DFT results

r2SCAN run on LiPtIn2 (space group Fm-3m) finished: Fermi-level density of states g(EF) in the presence of SOC = 0.23 per eV per atom